First-principles data

* dissociative (e,2e) ionization of gas-phase PH<sub>2</sub>(OH) to OH⁺ and neutral PH<sub>2</sub>: CCSD(T)//ωB97X-D3(BJ) (remark: not checked against measurements) E<sub>th</sub> (thermochemical, 0 K) 16.67 eV
* bond scission in SiH<sub>2</sub>I<sub>2</sub>* yielding SiHI<sub>2</sub>* + H* on Si-terminated CoSi<sub>2</sub>(111) after adsorption of an additional 16.1 Si atoms nm⁻², lateral cell area: 1.12 nm²: RPBE//rev-vdW-DF2 E<sub>a</sub> of the reverse step, with the products adsorbed apart as the reference 1.34 eV, transition-state energy relative to the gas-phase reactant 0.83 eV
* low-density amorphous InGaZnO<sub>4</sub> (5.53 g/cm³), O atom (bonded to 1 In, 1 Ga and 2 Zn; 3.06 Å from the defect) at an O vacancy (charge 0; the missing O was bonded to 2 In and 1 Ga; nearest metals In at 1.9 Å, In at 2.0 Å, Ga at 2.9 Å, Zn at 3.9 Å and Zn at 4.0 Å): HSE06 on r2SCAN geometries (remark: such values missed their lab check; a learned potential made the glass) electric quadrupole coupling constant C_Q of the O-17 nucleus 1.65 MHz
* monoclinic HfZrO<sub>4</sub> (space group Pc), C–vacancy complex (CO–VO), polar orthorhombic phase, Hf and Zr in alternate (001) planes, charge +2, on the O site with 2 Hf at 2.04 to 2.14 Å and 1 Zr at 2.17 Å and the O site with 2 Zr at 2.03 to 2.16 Å and 1 Hf at 2.13 Å, atom: O with 1 C at 1.57 Å, 1 Hf at 2.13 Å and 2 Zr at 2.14 to 2.21 Å, 1.6 Å from the defect: HSE06 ΔSCF on r2SCAN geometries (remark: such values missed their lab check) O 1s BE shift referenced to the same crystallographic site in the pristine host 1.77 eV, O 1s binding energy minus its site-averaged value in the defect-free lattice 1.54 eV
* formation of cyclo[C(CH)CCHCHCH]* and H* from cyclo[C(CH<sub>2</sub>)CCHCHCH]* on the Si termination of PtSi(011) (lattice constants b < a < c): harmonic transition-state theory on r2SCAN+rVV10//rev-vdW-DF2 (remark: the same calculation in rev-vdW-DF2 missed its lab check on barriers) log10 of the forward rate constant in s⁻¹ at 200 °C -0.1, log10 of the forward rate constant in s⁻¹ at 300 °C 2.2, log10 of the forward rate constant in s⁻¹ at 400 °C 3.9, lg(k<sub>rev</sub>/s⁻¹) at 300 °C, site-normalised, unit coverages -0.7
* amorphous SiO2 with 4.1 OH per nm², reaction Ru(tmm)(CO)3 → Ru(tmm)(CO)2* + CO (Ru(tmm)(CO)3 = tricarbonyl(trimethylenemethane)ruthenium) at a full inhibitor layer of tris(dimethylamino)(methyl)silane (bound by SiMe(NMe2)3 + H* → SiC5H15N2* + C2H7N; 1.4 per nm²), less one molecule per cell,, 1.45 nm² cell, gas at 10 Pa: transition-state theory on ωB97M-V//r2SCAN+rVV10 (remark: not checked against measurements; an unconfirmed saddle; one patch of a glass that a learned potential made; the slab has a lower form; with estimated vibrations) log10 of the site-normalised net rate (s⁻¹) at 150 °C, parallel reactions not considered -12.0, log10 of the site-normalised net rate (s⁻¹) at 250 °C, parallel reactions not considered -10.1, log10 of the site-normalised net rate (s⁻¹) at 350 °C, parallel reactions not considered -8.7
* c-Si, substitutional Pd impurity (PdSi), total magnetization (μB): 0 for q = +2, 1 for q = +1: r²SCAN (remark: one charge would lose its carrier to a band; this method missed its lab check) charge-state transition level (+1/+2) referenced to the VBM -0.07 eV, charge-state transition level (+1/+2) under the CBM 0.84 eV [lab value: Si (Fd-3m): defect level above the valence band = 0.08 eV (for Pd, double donor, substitutional), defect level above the valence band = 0.12 eV (single crystal, for Pd, double donor, substitutional, DLTS)]
* a free-standing (112) film of 4 cation layers cut from anatase (I41/amd) TiO2, bare: one-shot HSE06 on r2SCAN+rVV10 orbitals and geometries (remark: not checked against measurements; one-shot gaps come out too wide in this compound; the k-mesh can miss a band edge) electron affinity averaged over both surfaces 4.46 eV, calculated energy band gap (counting any surface states) 4.46 eV
* slab model of the orthorhombic Pbcn HfO<sub>2</sub> (111) surface (free-standing, 5 cation layers), hkl in the 4.9 × 5.7 × 5.2 Å cell setting, 4 H<sub>2</sub>O/48 Å² adsorbed on each face: r2SCAN+rVV10 (remark: not checked against measurements; some molecules are loosely bound and turn easily; sensitive to the arrangement of H) cation interlayer distance d_1,2, counted from the higher-vacuum-level face 3.025 Å, cation interlayer distance d_2,3, counted from the higher-vacuum-level face 3.029 Å, cation interlayer distance d_3,4, counted from the higher-vacuum-level face 3.025 Å, cation interlayer distance d_4,5, counted from the higher-vacuum-level face 3.030 Å
* gas-phase reaction Si(CH3)3(N(CH3)2) + SiF(OSiH3)3 → SiF(CH3)3 + Si(OSiH3)3(N(CH3)2), second reactant: a molecular model of a fluoride; surface modeled: silica: transition-state theory with Eckart tunneling on r2SCAN-D4//ωB97X-D3(BJ) (remark: not checked against measurements) log10 of the bimolecular rate constant in cm³/(molecule·s) at 100 °C (high-pressure limit) -29.6, log10 of the bimolecular rate constant in cm³/(molecule·s) at 200 °C (high-pressure limit) -27.1, log10 of the bimolecular rate constant in cm³/(molecule·s) at 300 °C (high-pressure limit) -25.5, log10 of the bimolecular rate constant in cm³/(molecule·s) at 400 °C (high-pressure limit) -24.3
* clean Ru(0001), dichlorobis(cyclopentadienyl)hafnium adsorbed on a full inhibitor layer of butanethiol (bound by BuSH → C4H9S* + ½ H2; 5.7 per nm²), less one molecule per cell,, slab cell with a surface area of 1.57 nm²: transition-state theory on optB88-vdW//r2SCAN+rVV10 (remark: not checked against measurements; with estimated vibrations) activation energy of non-dissociative desorption at 250 °C (Arrhenius) 0.70 eV, log10 k<sub>des</sub> (k<sub>des</sub> in s⁻¹) for desorption of the intact molecule at 150 °C 9.2, log10 k<sub>des</sub> (k<sub>des</sub> in s⁻¹) for desorption of the intact molecule at 250 °C 10.9, log10 k<sub>des</sub> (k<sub>des</sub> in s⁻¹) for desorption of the intact molecule at 350 °C 11.9
* [Fe(C<sub>2</sub>O<sub>4</sub>)<sub>3</sub>]³⁻(aq), distorted octahedral, sextet, ligand bound by 6 carboxyl O; ligand, in any protonation state: oxalate: ωB97M-V/SMD//B3LYP-D4 with no outer waters HOMO eigenvalue -9.751 eV, energy of the lowest unoccupied molecular orbital (which may be diffuse) -0.713 eV, Gibbs energy of solvation in a continuum solvent -1386.3 kJ/mol, dipole moment (origin at the center of mass) 0.03 D
* pyridine adsorbed on TiN(111), with a full layer of NH in the places of the next N, coverage 1.08 per nm², intact: vdW-DF2 (remark: not checked against measurements; an idealized termination) adsorption energy, defined as E(adsorbate/surface) − E(surface) − E(free adsorbate) -0.43 eV
* orthorhombic LiIrB (space group Fddd), crystal structure from r²SCAN, cell edges a, b, c in order of increasing length: LAK G/A (ballistic) across (111) 0.139 ×10¹⁵ S/m²
* clean Cu(111), surface Cu atom (bonded to H and 9 Cu, and to Si of the adsorbate; 0.1 Å above the adsorbate-free surface's top heavy atom) beside the adsorbed product of the step SiH2Cl2 → SiH2Cl* + Cl*, θ = 1.14 nm⁻²: PBEsol ΔSCF on r2SCAN+rVV10 geometries (remark: its lab check passed, but had no case like this; the product may have lower forms) Fermi-referenced Cu 2p3/2 XPS binding energy calibrated to a single measured peak 933.07 eV, ΔE<sub>B</sub>(Cu 2p3/2) relative to the substrate line 0.26 eV
* atomic H adsorbed on bare Ge(100), with buckled dimers (p(2×2)), coverage 0.78 per nm²: r2SCAN+rVV10 adsorption-induced deformation energy of the surface 0.63 eV, adsorbate-surface interaction energy E<sub>int</sub> at the adsorbed geometry -3.40 eV, nonlocal correlation contribution to the adsorption energy (dispersion) -0.02 eV, change in vibrational zero-point energy (ZPE) due to adsorption 0.19 eV, highest harmonic ν̃ of the adsorbate 2030 1/cm
* gas-phase dissociative electron attachment e⁻ + CH2NHMe → CH2=NH + CH3⁻, parent molecule: methylaminomethyl radical: ωB97M-V//ωB97X-D3(BJ) (remark: not checked against measurements) E<sub>th</sub> (thermochemical, 0 K) 0.83 eV
* pair of neutral Fe and Rh atoms in vacuum, ΔE = E<sub>pair</sub> − ΣE_atom, lowest electronic state identified: scalar-relativistic CCSD(T) (remark: not checked against measurements) interaction energy at a separation of 0.7 Å 543.1 eV, interaction energy at a separation of 0.8 Å 306.8 eV, interaction energy at a separation of 0.9 Å 180.0 eV, interaction energy at a separation of 1 Å 107.2 eV, interaction energy at a separation of 1.1 Å 63.63 eV, interaction energy at a separation of 1.2 Å 37.33 eV
* SrTiO<sub>3</sub> in non-crystalline form, reaction Ti-O + H2O → Ti-OH + H-O of one molecule with one Ti-O bond, for one 1.83 Å bond taken as typical, with O (coordinated to 2 Ti and 2 Sr, at 90°, 94° and 129° to the bond) displaced from the attacked Ti (5-fold coordinated by O): transition-state theory on r2SCAN+rVV10 (remark: not checked against measurements; a learned potential made the glass; other bonds change too; may be several orders of magnitude too high; the search is unsure in glasses with a metal; includes the molecule's move from another atom, where it may react more easily; the attacked bond doesn't fully break; no tunnelling or back reaction) log10 of the first-order rate constant in s⁻¹ at 25 °C for a molecule adjacent to the bond -2.6
* CH₃CH(CH₃)O group transfer from adsorbed Al(CH₃CH(CH₃)O)Cl₂ to the Al-terminated Al₃Ti(110) surface leaving adsorbed AlCl₂: rev-vdW-DF2 (remark: this method puts whole depositions too far uphill) surface reaction energy ΔE, each adsorbate in its own cell 0.50 eV
* wurtzite ZnO(0001) with a bridging hydroxyl coverage of 5.6 OH/nm², reaction O-H* + SiH3(NiPr2) → O-SiH3* + HNiPr2 (first ligand exchange), lateral cell area of 1.08 nm²: transition-state theory on r2SCAN+rVV10 (remark: this method missed its lab check on barriers; a barrierless path may exist; other bonds change too; the polar slab has an unscreened field; the products lie above the transition state) log k (base 10, s⁻¹) referenced to the adsorbed state, T = 100 °C 9.3, log k (base 10, s⁻¹) referenced to the adsorbed state, T = 200 °C 10.1, log k (base 10, s⁻¹) referenced to the adsorbed state, T = 300 °C 10.5, log k (base 10, s⁻¹) referenced to the adsorbed state, T = 400 °C 10.9
* La-substituted wurtzite AlN (8.33% cation-site substitution), single-domain (0001) epitaxial film, -2% biaxial strain, alloy modeled by one Al<sub>44</sub>La<sub>4</sub>N<sub>48</sub> SQS: r²SCAN (remark: the same calculation in r2SCAN+rVV10 missed its lab check) effective thin-film piezoelectric coefficient d<sub>33</sub>,f (substrate-clamped, along the surface normal) 2.96 pm/V
* amorphous In-Ga-Zn oxide (In:Ga:Zn = 4:2:3), In atom (bonded to 5 O; to 6 O without the defect; 3.09 Å from the defect) at an O vacancy holding two H (charge 0; as two H on metals; the missing O was bonded to 2 In and 2 Ga; nearest metals Ga at 1.7 Å, Ga at 2.2 Å, In at 2.4 Å, In at 2.4 Å and Zn at 3.6 Å): LAK on r2SCAN geometries (remark: such values missed their lab check, which had only other elements; a learned potential made the glass) quadrupole coupling constant C_Q of ¹¹⁵In -182 MHz
* wurtzite GaN (space group P6<sub>3</sub>mc), interstitial F (F<sub>i</sub>), q = -1, defect density 1×10²⁰ cm⁻³, without phonon-carrier scattering, orientational average: HSE06 (partly with r2SCAN force constants) + T-matrix and Boltzmann transport (remark: the same calculation in r2SCAN missed its lab check on dopants that give free carriers; the defect's scattering is probably a little low) LTC at 300 K with the defect modelled as massless and altering only the interatomic force constants 171 W/m-K
* reaction SiF* → F* + Si* on Si/Ti-terminated Ti5Si3(0001): harmonic transition-state theory on RPBE//rev-vdW-DF2 (remark: its magnetic state may differ from rev-vdW-DF2's; the program warned about an electronic state) log10 of the forward rate constant in s⁻¹ at 200 °C 9.6, log10 of the forward rate constant in s⁻¹ at 300 °C 10.1, log10 of the forward rate constant in s⁻¹ at 400 °C 10.5, lg(k<sub>rev</sub>/s⁻¹) at 300 °C, site-normalised, unit coverages 2.7
* Σ5 (210)[001] symmetric tilt coincidence-site-lattice boundary in CsCl-type NiAl with S occupying the Ni site, solute coverage of one atom per 0.73 nm²: GGA-PBEsol (remark: not checked against measurements) ΔW<sub>sep</sub> per solute atom (Rice-Wang), as-cleaved solute site, negative for embrittlement -2.38 eV
* Si<sub>27</sub>C<sub>18</sub>O<sub>45</sub>H<sub>54</sub> model of organosilicate glass (SiCOH) with a methyl-to-silicon ratio of 2:3, one He atom, transition state at a single cell's bottleneck: centre to nearest atom of the empty glass 2.26 Å, shortest guest–glass separation He···H 2.45 Å: r2SCAN+rVV10 (remark: the glass is a bond-switching model; what the saddle joins is unconfirmed; the barrier is only a lower bound for its path) highest harmonic vibrational wavenumber of the guest in the rigid glass 220 1/cm, 2nd highest harmonic frequency of the guest (host atoms fixed) 60 1/cm
* H at an interstitial site in amorphous In-Ga-Zn oxide (In:Ga:Zn = 5:1:6 at. ratio), over 28 sampled electron-trap-capable sites, E<sub>C</sub> − E<sub>F</sub> = 0 eV: r²SCAN (remark: a learned potential made the glass) fraction of sites with stable charge state +1 100 %
* amorphous oxide of In and Ga in the atomic ratio 1:2, In atom (with a share of the trapped electrons; neighbours O at 2.07, 2.13, 2.18 and 2.37 Å; nearest metal In at 2.88 Å; 2.19 Å from the defect) at an O vacancy holding one H (charge -1; as H on metal; the missing O was bonded to 4 In; nearest metals In at 2.0 Å, In at 2.1 Å, In at 2.2 Å, In at 2.8 Å and Ga at 3.3 Å): r²SCAN (remark: a learned potential made the glass; metals trap two of the electrons, and in HSE06 such forms are almost never as stable as charge +1) defect-induced increase in the s-electron population of the atom's sphere 0.08
* a-Si<sub>3</sub>N<sub>4</sub> surface bearing 4.3 NH<sub>2</sub> groups and 4.3 NH groups per nm², reaction [C5HF6O2]* + RuO4 → [C5HF6O2]O2RuO2* at a full inhibitor layer of hexafluoroacetylacetone (enol) (bound by Hhfac + NH2* → C5HO2F6* + NH3; 1.7 per nm²), slab cell with a surface area of 1.16 nm²: r2SCAN+rVV10 (remark: not checked against measurements; its edge-sharing tetrahedra may be unusually reactive; its electronic state is in doubt; one patch of a glass that a learned potential made; the slab has a lower form) ΔE<sub>r</sub> for forming the adsorbed products from the non-interacting reactants -1.17 eV
* α-quartz GeO<sub>2</sub>, interstitial H (H<sub>i</sub>), charge 0, spin 1/2, about C1 symmetry, nucleus: O with 2 Ge at 1.73 to 1.78 Å, 1.78 Å from the atom with the most spin: DD-PBE0 on HSE06 geometries (remark: this charge is never the stable one) isotropic part of the ¹⁷O hyperfine tensor -57.4 MHz, oxygen-17 anisotropic hyperfine constant b, defined by A∥ = a + 2b -7.01 MHz, ¹⁷O nuclear quadrupole coupling e²Qq/h -7.50 MHz, N↑ − N↓ in the atom's Voronoi cell 0.042 electrons
* a Si dangling bond (backed by two Si and one O) near the interface of HfSiO4 on Si(001), 0.6 Å into the Si from interface 2, the lower (001) face of Si against HfSiO4, total charge 0, reaction: Si• + HF → Si-F + H: HISS (remark: one path at one site in one model; the released atom ends up bonded, not free; an end point may not be fully relaxed; more than one step, with one saddle converged; not checked against measurements) transition-state energy relative to the isolated neutral dangling bond and gas-phase HF 1.22 eV